First-principles data

We ran r2SCAN on half-Heusler ScAuSn (absolute temperature 300 K) and found that its frequency ω at which the normalized cumulative κL reaches 50% is 43 cm^-1 and its frequency ω at which the normalized cumulative κL reaches 90% is 92 cm^-1.